PET-OMat-S (machine-learned potential) predicts that HfMgPtZn [P$\bar{4}$2m] has a bulk modulus of 119 GPa.
PET-OMAD-S (machine-learned potential) gives Ta5Hf2 [I4/mmm] an energy of formation of 0.05 eV per atom.
r²SCAN gives Hg$_{2}$SeTe [P3m1] (at the lattice parameters of Cd$_{2}$SeTe) a mean distance to the nearest neighbour of 2.717 Å and a mean distance from the Hg site to its 4 nearest neighbours of 2.752 Å.
PET-OMAD-S (machine-learned potential) predicts that As$_{2}$Se$_{2}$TiZr [C2/m] has a bulk modulus of 94 GPa.
GAM gives beta-Mn2V2O7 [C2/m] (-2.4% biaxial strain in the (001) plane, other dimensions held) a net moment of 0.91 μB per atom.
PBEsol predicts that CaPTeY [R3m] (remark: without LO-TO splitting) has a top optical phonon of 253 cm⁻¹.
LDA gives C$_{6}$H$_{8}$N$_{8}$O$_{8}$ [C2/m] (4.5 GPa) a mean electron mass of 1.30 electron masses.
r²SCAN predicts that Mg4Mo2N [I4/mmm] has a density of states within about 0.2 eV of the Fermi level of 0.489 states/eV per atom.
PET-MAD-S 1.6 (machine-learned potential) gives Cd$_{2}$SSnTe$_{2}$ [Imm2] an energy of formation of -0.43 eV per atom.
vdW-DF-C09 predicts that ScHfIn [P4/nmm] has a density of states within about 0.2 eV of the Fermi level of 0.880 states/eV per atom.
TASK gives MgNdOP [R$\bar{3}$m] a net moment of 0.75 μB per atom.
r²SCAN gives Cr$_{3}$CsK$_{2}$Te$_{6}$ [C2/m] (ferromagnetic (100) sheets with alternating magnetization) a volume of 30.9 Å³ per atom.
PBEsol predicts that MgPb$_{3}$Sn$_{2}$Te$_{6}$ [P3m1] (remark: without LO-TO splitting) has a top optical phonon of 200 cm⁻¹.
PBEsol gives Al$_{2}$CoMn [P4/mmm] an orbital moment of the most magnetic element of 0.021 μB.
MS0 gives PbHf2ZrO7 [P21/m] a computed band gap of 3.39 eV.
BEEF-vdW gives Hf3ZrIn2C2 [P-3m1] (P-3m1 order with 0% unlike pairs) a computed band gap of 0.00 eV.
r²SCAN predicts that F$_{6}$WY [Fm$\bar{3}$m] ((001) plane strained biaxially by +0.5%) has a volume of 18.9 Å³ per atom.
r2SCAN+D3(BJ) gives GeSe2 [P21/c] a computed band gap of 1.68 eV. When GeSe2 (amorphous) is measured, the optical gap is 2.2 eV (optical absorption).
HSE06 gives Ca4SnTe5 [I4/mmm] a computed band gap of 0.99 eV.
rev-vdW-DF2 gives At$_{2}$Ca [P$\bar{3}$m1] a hole mass (harmonic mean over directions) of 0.499 m_e.
r²SCAN gives BaFeLaO$_{6}$Sb [Cm] a volume of 13.4 Å³ per atom.
rVV10 predicts that Re$_{2}$S$_{3}$Te$_{5}$V$_{2}$ [P3m1] (at the lattice parameters of Mo$_{2}$Re$_{2}$S$_{3}$Te$_{5}$) has a mean distance to the nearest neighbour of 2.602 Å and a mean distance from the V site to its 6 nearest neighbours of 2.637 Å.
r²SCAN gives Co$_{2}$Fe$_{4}$Ti$_{7}$ [C2/m] (3 GPa) (remark: doubtful) a density of states within about 0.4 eV of the Fermi level of 0.904 states/eV per atom, a spin polarisation near the Fermi level of 0.33 % and a largest spin moment on one atom of 2.267 μB.
OFR2 gives C$_{5}$Ti$_{2}$WZr$_{2}$ [R3m] (remark: doubtful: it includes the strain energy of another functional's geometry) an energy of formation of -0.81 eV per atom.